Hf2Ni4ZnGa (P-3m1) by HSE06 => theoretical VBM–CBM gap 0.00 eV